Relaxed structures from a DFT study of interstitial Zn near the interface of amorphous Al2O3 on amorphous InGa3Zn2O8

They can include metastable forms and reference structures, such as a clean host or a free molecule. Learned potentials proposed many of the starting structures, and made any amorphous part.

A periodic cell (Al52Ga30In10O158Zn21, charge +2), relaxed in r2SCAN:
271
Lattice="11 0 0 0 11 0 0 0 25.3497" pbc="T T T"
O 7.933 9.387 0.202
O 0.302 9.938 0.338
Ga 8.369 3.97 0.351
In 2.571 3.956 0.469
Zn 7.628 0.317 0.693
Zn 3.611 0.672 0.705
O 5.658 7.186 0.733
Ga 5.541 5.218 0.949
Ga 9.631 9.105 0.943
Ga 3.477 7.392 1.006
O 9.061 5.516 1.11
O 5.983 3.179 1.232
O 3.698 5.523 1.219
In 0.079 6.22 1.204
O 1.553 7.774 1.19
O 9.065 2.842 1.616
O 3.054 2.305 1.655
Zn 0 2.905 1.693
O 3.337 10.065 1.693
O 0.428 1.03 1.785
Zn 1.487 9.71 1.954
O 6.31 0.308 2.135
O 9.033 10.573 2.131
O 0.911 4.486 2.25
O 9.925 7.795 2.287
Ga 6.083 2.04 2.631
O 6.05 5.482 2.779
Zn 8.372 6.374 2.772
O 3.993 7.836 2.78
O 7.317 7.978 3.066
Ga 10.335 0.392 3.166
Ga 5.68 7.256 3.306
Ga 2.862 1.994 3.436
Zn 8.761 3.563 3.36
Ga 3.912 9.83 3.429
In 7.333 9.995 3.45
O 0.406 9.835 3.609
O 1.01 6.715 3.819
O 4.687 2.497 3.852
Zn 4.83 4.542 3.899
Ga 10.761 8.059 3.935
O 7.318 2.36 3.956
Ga 1.331 4.813 4.038
O 2.89 0.311 4.068
O 10.016 1.866 4.28
O 8.748 5.192 4.286
Zn 2.855 7.125 4.324
O 5.476 9.779 4.389
O 1.785 2.944 4.528
O 3.159 5.199 4.663
O 8.695 10.646 4.929
O 3.022 8.898 5.031
O 5.228 7.197 5.139
Zn 1.674 10.32 5.126
Ga 8.328 1.465 5.259
Ga 5.499 2.392 5.572
O 5.92 4.202 5.606
O 10.05 7.949 5.588
O 0.551 4.693 5.771
Zn 10.694 2.935 5.861
Ga 4.711 8.837 5.96
O 6.679 1.123 6.182
In 7.81 4.975 6.191
Zn 4.818 5.833 6.381
O 8.772 2.84 6.507
In 2.456 3.839 6.496
Zn 10.768 6.298 6.576
O 4.029 2.378 6.709
In 9.084 9.473 6.657
O 0.618 10.261 6.679
O 4.567 10.418 6.999
O 7.05 9.077 7.168
O 0.949 2.456 7.41
O 1.377 7.007 7.435
O 9.203 5.716 7.461
Ga 6.349 10.759 7.456
O 6.326 5.939 7.624
Zn 1.507 0.6 7.691
O 3.667 5.037 7.721
Ga 0.895 8.705 7.736
O 4.243 7.996 7.751
O 8.735 0.166 8.06
Ga 4.398 1.861 8.428
O 10.129 8.763 8.373
In 7.989 2.188 8.455
Ga 3.862 9.724 8.644
O 6.08 1.139 8.731
Zn 2.921 6.668 8.654
In 6.172 7.744 8.766
O 3.093 0.674 8.857
Ga 5.428 4.758 8.92
O 2.054 9.384 8.953
O 7.111 3.951 9.117
Ga 0.354 2.693 9.182
Zn 8.753 5.118 9.225
O 9.637 3.198 9.488
O 0.199 0.818 9.649
O 5.5 9.661 9.608
O 4.464 3.224 9.659
O 1.617 3.878 9.812
Ga 9.519 7.802 9.794
Ga 9.517 10.918 9.759
O 4.886 6.231 9.933
O 7.809 7.159 9.914
O 10.184 6.185 10.274
Zn 1.857 10.971 10.305
O 8.161 1 10.541
Zn 6.227 0.24 10.578
O 2.321 6.827 10.689
Ga 3.064 3.249 10.839
O 9.707 9.392 10.866
In 0.802 5.326 11.161
O 2.966 9.804 11.332
O 2.366 1.67 11.523
In 9.1 2.659 11.569
Zn 7.62 6.271 11.697
Ga 4.221 6.37 11.678
Ga 2.183 8.294 11.88
O 10.983 3.468 12.048
O 5.194 0.992 12.071
O 8.132 4.463 12.131
O 3.472 4.603 12.051
O 5.892 6.963 12.35
Zn 3.534 0.167 12.56
O 10.16 1.043 12.689
Ga 9.773 8.91 12.655
Ga 0.956 1.482 12.772
O 0.555 8.234 12.849
O 8.351 7.77 12.913
O 3.377 7.461 13.056
O 0.717 5.558 13.244
Ga 6.004 1.888 13.401
O 7.863 2.044 13.482
Ga 6.603 8.263 13.483
O 1.825 10.985 13.543
O 5.916 3.692 13.712
Al 0.135 4 13.824
Al 7.777 4.063 13.814
Zn 4.039 4.207 13.813
O 6.581 10.069 13.832
O 1.252 2.647 14.104
Ga 9.048 0.718 14.153
Al 0.728 7.004 14.161
O 9.637 9.946 14.177
O 9.493 3.881 14.548
O 7.447 5.59 14.766
Al 3.663 7.53 14.879
O 4.13 5.733 15.097
O 10.28 7.293 15.086
O 5.741 7.646 15.099
O 5.465 1.395 15.177
O 3.317 9.335 15.174
Al 1.947 10.499 15.211
O 2.005 6.856 15.317
Al 6.405 10.878 15.366
O 3.253 3.466 15.588
Al 5.831 5.814 15.626
Al 8.746 6.54 15.604
Al 9.935 8.987 15.635
O 0.766 4.356 15.729
O 8.102 0.397 15.82
Al 1.523 2.538 15.877
Al 2.415 5.179 15.924
O 2.355 0.96 16.113
O 8.317 8.275 16.054
O 0.538 9.69 16.099
Al 4.763 2.729 16.244
O 10.725 2.017 16.363
Al 9.969 3.724 16.361
O 5.839 4.144 16.523
O 5.714 9.824 16.581
Al 6.638 8.252 16.713
O 9.09 5.312 16.824
Al 4.03 9.365 16.82
O 8.243 2.972 16.939
O 4.003 7.64 17.036
O 6.749 6.432 17.129
Al 7.436 4.518 17.273
Al 8.189 1.298 17.366
O 2.387 5.367 17.687
O 4.43 1.925 17.79
O 1.756 2.685 17.809
O 2.855 10.166 17.753
Al 1.054 9.622 17.868
Al 2.728 1.046 17.994
O 6.781 0.672 18.246
Al 0.065 1.918 18.186
O 10.534 3.777 18.196
Al 2.857 7 18.206
O 1.338 7.894 18.288
O 7 8.57 18.443
O 0.892 0.308 18.513
O 10.308 9.212 18.53
O 9.413 1.057 18.665
Al 1.337 4.288 18.7
Al 7.367 6.848 18.9
O 7.608 4.865 18.994
Al 5.583 1.731 19.115
Al 9.539 5.031 19.144
O 9.145 6.824 19.178
Al 10.809 7.565 19.262
Al 6.471 10.094 19.297
Al 9.558 10.436 19.524
O 0.293 5.661 19.61
O 4.817 9.396 19.625
O 3.009 0.996 19.829
O 3.587 6.813 19.778
O 0.465 2.187 20.048
O 6.084 6.456 20.046
O 6.301 2.918 20.219
O 2.289 4.11 20.218
O 7.995 10.211 20.275
Al 1.254 0.387 20.373
O 5.606 0.548 20.451
Zn 9.596 2.213 20.526
Al 6.343 4.733 20.551
Al 5.022 7.858 20.603
O 2.154 9.822 20.649
Al 3.853 10.586 20.643
O 9.389 4.132 20.661
Al 3.183 5.503 20.877
O 10.558 10.749 20.918
O 0.28 7.774 20.951
Al 1.552 2.893 21.366
O 4.653 4.685 21.427
Al 0.39 5.957 21.471
Al 1.89 8.334 21.632
O 6.389 8.468 21.599
Al 6.602 1.613 21.651
O 2.047 6.36 21.945
O 3.746 8.289 21.896
Al 7.598 9.61 21.916
O 8.377 1.933 21.955
O 1.291 1.09 22.058
O 7.298 4.987 22.118
O 0.516 4.093 22.262
Al 9.001 4.585 22.261
O 3.988 0.017 22.473
O 2.942 2.757 22.556
O 9.888 6.117 22.558
Al 10.636 10.266 22.63
O 6.857 0.039 22.715
O 9.162 9.156 22.699
Al 4.411 3.637 22.832
O 5.82 2.572 22.929
Al 2.686 1.046 23.08
O 0.993 9.152 23.1
Al 6.65 5.846 23.512
O 5.035 6.339 23.505
Al 9.354 7.553 23.486
Al 4.303 7.892 23.492
Al 8.9 1.797 23.624
Al 5.352 10.756 23.591
O 9.393 3.652 23.84
O 10.193 0.587 23.886
Al 0.23 3.955 23.988
O 7.705 7.17 24.03
O 5.451 9.108 24.194
O 4.322 3.667 24.607
O 2.963 8.032 24.62
O 2.196 0.55 24.666
Al 5.85 2.571 24.821
Al 1.177 8.505 24.798
O 5.161 0.893 24.916
O 7.672 1.906 24.874
O 6.819 4.664 24.872
O 1.027 5.189 24.92
O 10.431 7.735 24.881
O 0.62 2.617 25.057
Al 6.695 8.223 25.111
Al 0.54 0.773 25.282

A periodic cell (Al52Ga30In10O158Zn21, charge +2), relaxed in HSE06:
271
Lattice="11 0 0 0 11 0 0 0 25.3497" pbc="T T T"
Ga 8.479 4.064 0.24
O 7.946 9.354 0.216
O 0.281 9.897 0.304
In 2.597 3.964 0.47
Zn 3.554 0.684 0.678
O 5.663 7.154 0.722
Zn 7.656 0.324 0.798
Ga 5.552 5.186 0.973
Ga 3.498 7.37 0.987
Ga 9.628 9.088 0.96
O 9.072 5.574 1.146
O 5.906 3.157 1.249
O 3.709 5.512 1.235
In 0.094 6.202 1.227
O 1.564 7.751 1.175
O 9.031 2.908 1.556
Zn 10.975 2.885 1.6
O 0.373 0.998 1.718
O 2.981 2.306 1.652
O 3.314 10.09 1.696
Zn 1.469 9.715 1.918
O 6.303 0.299 2.189
O 9.017 10.554 2.16
O 0.866 4.457 2.268
O 9.944 7.811 2.3
Ga 6.072 2.039 2.645
O 4.001 7.849 2.749
O 6.038 5.483 2.793
Zn 8.383 6.406 2.797
Ga 10.336 0.4 3.143
O 7.298 7.988 3.077
Zn 8.711 3.61 3.291
Ga 5.67 7.255 3.307
Ga 2.854 2 3.442
Ga 3.9 9.84 3.418
In 7.314 9.984 3.501
O 0.404 9.848 3.594
O 0.992 6.706 3.805
O 7.326 2.38 3.936
O 4.675 2.501 3.858
Zn 4.819 4.545 3.91
Ga 10.772 8.074 3.945
Ga 1.312 4.798 4.039
O 2.893 0.32 4.071
O 10.016 1.839 4.28
O 8.72 5.195 4.296
Zn 2.847 7.111 4.265
O 5.448 9.751 4.395
O 1.787 2.939 4.547
O 3.137 5.192 4.65
O 2.989 8.885 4.991
O 8.653 10.647 4.963
O 5.182 7.186 5.126
Zn 1.662 10.319 5.11
Ga 8.32 1.48 5.236
Ga 5.465 2.401 5.582
O 5.912 4.199 5.617
O 10.064 7.986 5.597
O 0.544 4.69 5.77
Zn 10.683 2.931 5.862
Ga 4.643 8.815 5.944
O 6.65 1.124 6.136
In 7.805 4.952 6.189
Zn 4.818 5.832 6.393
O 8.755 2.828 6.505
In 2.442 3.843 6.493
Zn 10.76 6.306 6.576
O 4.014 2.384 6.727
In 9.096 9.5 6.683
O 0.652 10.267 6.695
O 4.538 10.396 6.984
O 7.078 9.113 7.213
O 0.944 2.475 7.43
O 9.195 5.693 7.444
Ga 6.311 10.767 7.389
O 1.356 7.017 7.456
O 6.323 5.944 7.628
Zn 1.508 0.624 7.705
O 3.649 5.031 7.715
O 4.241 7.989 7.736
Ga 0.895 8.717 7.754
O 8.808 0.201 8.07
Ga 4.402 1.862 8.44
O 10.13 8.761 8.382
In 8.001 2.176 8.462
Ga 3.861 9.713 8.642
O 6.084 1.118 8.698
Zn 2.906 6.661 8.653
In 6.172 7.753 8.757
O 3.105 0.669 8.86
Ga 5.428 4.764 8.921
O 2.065 9.377 8.966
O 7.104 3.938 9.086
Ga 0.349 2.702 9.201
Zn 8.753 5.114 9.21
O 9.63 3.193 9.506
O 5.471 9.636 9.621
O 0.216 0.835 9.677
O 4.456 3.23 9.655
O 1.599 3.887 9.849
Ga 9.508 7.813 9.805
Ga 9.537 10.936 9.776
O 4.878 6.237 9.925
O 7.802 7.167 9.908
O 10.168 6.195 10.287
Zn 1.876 10.974 10.31
O 8.166 1.004 10.545
Zn 6.229 0.221 10.555
O 2.298 6.819 10.709
Ga 3.061 3.263 10.844
O 9.718 9.402 10.875
In 0.77 5.333 11.178
O 2.94 9.796 11.363
O 2.369 1.688 11.542
In 9.098 2.655 11.586
Zn 7.631 6.282 11.707
Ga 4.231 6.377 11.67
Ga 2.175 8.28 11.898
O 5.206 0.992 12.05
O 3.503 4.612 12.042
O 10.963 3.475 12.067
O 8.133 4.459 12.143
O 5.897 6.976 12.35
Zn 3.539 0.173 12.552
O 10.161 1.051 12.72
Ga 9.781 8.926 12.668
Ga 0.957 1.488 12.789
O 8.36 7.792 12.905
O 0.552 8.229 12.88
O 3.385 7.449 13.053
O 0.689 5.554 13.259
Ga 6.023 1.892 13.366
O 7.872 2.042 13.479
Ga 6.619 8.271 13.482
O 1.829 10.998 13.549
O 5.933 3.689 13.727
Al 0.115 3.996 13.841
Al 7.785 4.073 13.827
Zn 4.067 4.246 13.802
O 6.603 10.076 13.827
O 1.23 2.653 14.12
Ga 9.04 0.724 14.18
Al 0.716 6.992 14.183
O 9.636 9.954 14.198
O 9.485 3.859 14.584
O 7.476 5.612 14.763
Al 3.665 7.519 14.867
O 5.467 1.399 15.118
O 4.159 5.747 15.104
O 10.284 7.285 15.127
O 5.767 7.659 15.099
O 3.311 9.322 15.152
Al 1.946 10.496 15.205
O 2.016 6.836 15.31
Al 6.406 10.893 15.349
O 3.259 3.485 15.553
Al 5.864 5.838 15.621
Al 9.947 8.987 15.643
Al 8.743 6.542 15.659
O 0.77 4.353 15.756
O 8.077 0.427 15.855
Al 1.518 2.547 15.883
Al 2.428 5.168 15.925
O 2.333 0.962 16.097
O 8.338 8.288 16.077
O 0.544 9.701 16.107
Al 4.805 2.767 16.163
O 10.744 2.015 16.395
Al 9.965 3.698 16.393
O 5.875 4.173 16.49
O 5.717 9.834 16.554
Al 6.652 8.279 16.709
Al 4.044 9.36 16.78
O 9.089 5.286 16.855
O 8.249 2.952 17.014
O 4.022 7.644 17.029
O 6.785 6.455 17.122
Al 7.437 4.498 17.301
Al 8.109 1.283 17.445
O 4.442 1.946 17.643
O 2.405 5.367 17.69
O 2.874 10.165 17.711
O 1.776 2.679 17.825
Al 2.796 1.051 17.92
Al 1.09 9.635 17.861
Al 0.084 1.909 18.203
O 10.551 3.769 18.228
Al 2.874 7.004 18.19
O 6.694 0.663 18.321
O 1.364 7.904 18.264
O 7.009 8.593 18.438
O 10.351 9.229 18.525
O 0.986 0.32 18.577
O 9.416 1.013 18.681
Al 1.346 4.29 18.69
Al 7.384 6.87 18.881
O 7.594 4.887 19.016
Al 5.26 1.627 19.191
Al 9.539 5.034 19.153
O 9.163 6.835 19.153
Al 10.834 7.568 19.228
Al 6.513 10.114 19.336
Al 9.565 10.405 19.536
O 0.295 5.676 19.601
O 3.493 1.019 19.675
O 4.867 9.421 19.662
O 3.587 6.835 19.775
O 6.091 6.505 20.029
O 0.477 2.163 20.07
O 6.104 2.973 20.128
O 2.281 4.117 20.221
O 8.038 10.103 20.308
Al 1.169 0.369 20.422
Al 6.3 4.784 20.52
O 5.788 0.521 20.613
Zn 9.618 2.225 20.582
Al 5.022 7.87 20.604
O 9.368 4.125 20.67
O 2.217 9.924 20.664
Al 3.94 10.576 20.706
Al 3.169 5.521 20.869
O 0.345 7.826 20.891
O 10.557 10.71 20.952
Al 1.553 2.93 21.401
O 4.638 4.732 21.435
Al 0.398 5.995 21.444
Al 6.563 1.874 21.492
Al 1.925 8.359 21.608
O 6.327 8.472 21.679
O 8.3 1.896 21.915
O 2.048 6.379 21.934
O 3.746 8.319 21.89
Al 7.625 9.503 21.931
O 1.405 1.131 22.001
O 7.268 4.984 22.095
O 0.502 4.111 22.267
Al 8.994 4.636 22.268
O 9.879 6.186 22.427
O 4.069 0.036 22.507
O 2.963 2.797 22.572
Al 10.614 10.094 22.623
O 9.178 9.013 22.658
O 5.82 2.586 22.916
Al 4.419 3.688 22.85
O 7.129 10.889 22.998
Al 2.75 1.074 23.089
O 1.024 9.101 23.087
Al 8.446 1.078 23.482
Al 6.635 5.809 23.527
O 5.033 6.339 23.494
Al 9.357 7.47 23.515
Al 4.324 7.902 23.485
Al 5.433 10.757 23.634
O 10.081 0.394 23.799
O 9.375 4.01 23.909
Al 0.169 3.952 23.99
O 7.704 7.12 24.046
O 5.452 9.105 24.23
O 2.149 0.551 24.625
O 4.332 3.679 24.611
O 2.979 8.01 24.613
Al 5.87 2.581 24.842
Al 1.187 8.454 24.794
O 5.122 0.919 24.903
O 7.648 1.812 24.857
O 6.8 4.626 24.89
O 10.462 7.673 24.865
O 0.482 2.546 24.974
O 1.048 5.114 24.959
Al 6.703 8.196 25.122
Al 0.465 0.738 25.205

A periodic cell (Al52Ga30In10O158Zn21, charge +2), relaxed in HSE06:
271
Lattice="11 0 0 0 11 0 0 0 25.3497" pbc="T T T"
Ga 8.443 4.041 0.215
O 7.934 9.363 0.202
O 0.281 9.894 0.318
In 2.577 3.935 0.453
Zn 3.58 0.685 0.713
O 5.699 7.149 0.702
Zn 7.614 0.325 0.785
Ga 9.618 9.095 0.942
Ga 5.579 5.218 0.989
Ga 3.476 7.348 0.988
O 9.02 5.563 1.129
O 5.838 3.175 1.224
O 3.727 5.489 1.159
In 0.049 6.204 1.209
O 1.552 7.732 1.175
O 9.013 2.909 1.547
Zn 10.956 2.904 1.62
O 0.344 1.021 1.732
O 2.975 2.309 1.674
O 3.306 10.095 1.734
Zn 1.465 9.688 1.918
O 6.288 0.327 2.202
O 8.996 10.556 2.153
O 0.833 4.481 2.278
O 9.925 7.811 2.294
Ga 6.051 2.071 2.635
O 3.991 7.821 2.743
O 6.029 5.496 2.81
Zn 8.361 6.414 2.784
Ga 10.31 0.401 3.145
O 7.291 7.996 3.1
Zn 8.706 3.628 3.279
Ga 5.661 7.273 3.331
Ga 3.887 9.86 3.446
Ga 2.838 2.012 3.46
In 7.304 9.998 3.496
O 0.389 9.853 3.591
O 0.977 6.723 3.834
O 7.31 2.411 3.925
O 4.662 2.523 3.863
Zn 4.802 4.562 3.921
Ga 10.747 8.08 3.943
Ga 1.286 4.816 4.048
O 2.892 0.341 4.112
O 9.999 1.854 4.273
O 8.718 5.21 4.29
Zn 2.835 7.12 4.269
O 5.443 9.739 4.4
O 1.761 2.952 4.557
O 3.119 5.199 4.654
O 2.981 8.895 4.993
O 8.646 10.667 4.958
O 5.164 7.189 5.143
Zn 1.638 10.321 5.107
Ga 8.305 1.502 5.224
Ga 5.454 2.419 5.583
O 5.906 4.215 5.625
O 10.049 8.005 5.602
O 0.528 4.702 5.783
Zn 10.682 2.932 5.856
Ga 4.631 8.819 5.958
O 6.638 1.135 6.122
In 7.805 4.963 6.182
Zn 4.813 5.836 6.413
O 8.745 2.842 6.502
In 2.431 3.861 6.499
Zn 10.751 6.325 6.575
O 4.007 2.402 6.733
In 9.092 9.523 6.684
O 0.643 10.282 6.701
O 4.532 10.405 6.99
O 7.075 9.13 7.219
O 0.942 2.481 7.432
O 9.183 5.714 7.445
Ga 6.305 10.783 7.38
O 1.341 7.034 7.467
O 6.32 5.952 7.645
Zn 1.524 0.634 7.698
O 3.635 5.046 7.728
O 4.236 7.999 7.751
Ga 0.884 8.735 7.763
O 8.811 0.22 8.071
Ga 4.404 1.879 8.443
O 10.12 8.79 8.399
In 8.006 2.191 8.464
O 6.088 1.132 8.694
Zn 2.893 6.673 8.662
Ga 3.861 9.726 8.653
In 6.172 7.768 8.764
O 3.109 0.685 8.867
Ga 5.438 4.778 8.94
O 2.062 9.396 8.967
O 7.111 3.947 9.11
Ga 0.353 2.707 9.202
Zn 8.756 5.123 9.208
O 9.635 3.203 9.51
O 5.47 9.648 9.632
O 0.216 0.845 9.69
O 4.462 3.244 9.662
Ga 9.505 7.828 9.816
Ga 9.544 10.938 9.774
O 1.599 3.895 9.856
O 4.885 6.252 9.942
O 7.798 7.187 9.924
O 10.158 6.205 10.296
Zn 1.875 10.985 10.314
Zn 6.241 0.23 10.553
O 8.175 1.008 10.552
O 2.285 6.825 10.711
Ga 3.064 3.277 10.847
O 9.722 9.412 10.892
In 0.765 5.344 11.181
O 2.941 9.804 11.362
O 2.382 1.699 11.546
In 9.108 2.654 11.591
Zn 7.657 6.279 11.713
Ga 4.258 6.38 11.689
Ga 2.184 8.283 11.899
O 5.229 0.994 12.059
O 10.968 3.484 12.073
O 3.517 4.619 12.05
O 8.149 4.457 12.164
O 5.925 6.954 12.382
Zn 3.559 0.177 12.545
O 10.183 1.055 12.739
Ga 9.794 8.935 12.684
Ga 0.978 1.494 12.798
O 8.385 7.784 12.921
O 0.566 8.24 12.894
O 3.411 7.464 13.049
O 0.692 5.564 13.269
Ga 6.045 1.884 13.382
O 7.894 2.041 13.501
Ga 6.648 8.261 13.499
O 1.859 0.013 13.557
O 5.952 3.682 13.747
Al 0.124 4.003 13.84
Al 7.804 4.065 13.845
Zn 4.089 4.237 13.802
O 6.621 10.066 13.84
O 1.251 2.673 14.12
Ga 9.066 0.725 14.2
Al 0.724 7.003 14.193
O 9.643 9.949 14.224
O 9.506 3.865 14.602
O 7.505 5.592 14.806
Al 3.69 7.526 14.866
O 5.486 1.389 15.133
O 4.176 5.747 15.099
O 5.793 7.645 15.116
O 10.306 7.284 15.163
O 3.347 9.331 15.153
Al 1.979 10.504 15.208
O 2.039 6.844 15.301
Al 6.428 10.882 15.361
O 3.276 3.485 15.559
Al 5.878 5.825 15.632
Al 8.77 6.532 15.696
Al 9.963 8.988 15.679
O 0.792 4.356 15.785
O 8.095 0.424 15.871
Al 1.541 2.556 15.882
Al 2.456 5.178 15.91
O 2.35 0.974 16.105
O 8.35 8.275 16.102
O 0.575 9.709 16.091
Al 4.815 2.756 16.174
O 10.766 2.012 16.386
Al 9.979 3.687 16.402
O 5.878 4.163 16.507
O 5.745 9.823 16.57
Al 6.664 8.259 16.73
Al 4.068 9.364 16.789
O 9.127 5.28 16.905
O 8.26 2.958 17.008
O 4.043 7.646 17.025
O 6.799 6.427 17.147
Al 7.442 4.499 17.313
Al 8.105 1.293 17.453
O 4.447 1.939 17.656
O 2.435 5.386 17.67
O 2.881 10.17 17.698
O 1.784 2.68 17.848
Al 1.106 9.638 17.843
Al 2.804 1.047 17.934
Al 0.105 1.891 18.187
Al 2.89 7.02 18.186
O 1.37 7.908 18.243
O 6.702 0.655 18.328
O 10.567 3.719 18.267
O 10.33 9.214 18.43
O 7 8.558 18.463
O 0.988 0.319 18.583
Al 1.352 4.329 18.636
O 9.438 1.041 18.673
Al 7.373 6.845 18.92
O 7.599 4.855 19.038
Al 5.265 1.598 19.198
Al 9.539 5.022 19.151
O 9.15 6.828 19.179
Al 10.826 7.569 19.188
Al 6.505 10.084 19.356
Al 9.553 10.389 19.462
O 0.289 5.687 19.554
O 4.846 9.399 19.617
O 3.494 1.003 19.686
O 3.608 6.847 19.766
O 6.119 2.922 20.148
O 6.08 6.457 20.069
O 0.57 2.092 20.209
O 2.282 4.195 20.175
O 8.046 10.14 20.268
Al 1.15 0.303 20.454
Al 6.291 4.728 20.541
O 5.774 0.469 20.609
Zn 9.64 2.191 20.582
Al 5.048 7.876 20.601
O 2.232 9.878 20.606
O 9.425 4.106 20.68
Al 3.946 10.54 20.694
O 0.357 7.83 20.84
Al 3.197 5.562 20.877
O 10.515 10.666 20.861
Al 1.54 3.081 21.326
O 4.591 4.642 21.447
Al 0.389 6.049 21.411
Al 6.597 1.788 21.495
Al 1.93 8.349 21.599
O 6.389 8.538 21.583
O 8.328 1.891 21.923
O 2.047 6.399 21.917
O 3.766 8.323 21.877
Al 7.699 9.546 21.91
O 7.269 4.945 22.09
O 1.163 0.626 22.241
O 0.54 4.16 22.289
Al 9.002 4.655 22.26
O 2.859 2.54 22.38
O 9.875 6.217 22.398
O 4.04 10.978 22.514
Al 10.786 10.288 22.613
Al 4.322 3.466 22.743
O 9.254 9.119 22.663
O 5.781 2.48 22.885
O 7.125 10.928 22.968
Al 2.63 0.882 23.098
O 1.032 9.034 23.084
O 5.048 6.386 23.432
Al 8.448 1.097 23.509
Al 6.624 5.806 23.5
Al 9.38 7.546 23.468
Al 4.313 7.922 23.488
Al 5.435 10.762 23.621
O 10.06 0.444 23.892
O 9.381 4.017 23.898
Al 0.17 3.978 24.006
O 7.718 7.129 23.984
O 5.471 9.106 24.196
O 4.202 3.537 24.488
O 2.985 8.023 24.63
O 2.154 0.534 24.715
Al 5.82 2.573 24.82
Al 1.175 8.442 24.792
O 5.151 0.88 24.933
O 7.622 1.854 24.858
O 6.751 4.61 24.858
O 10.44 7.676 24.872
O 0.537 2.582 24.991
O 1.043 5.146 24.963
Al 6.719 8.188 25.079
Al 0.453 0.756 25.245
